Simulation summary

1. MoCuF₆ in #194: TM magnetization M 0.12 μ_B/atom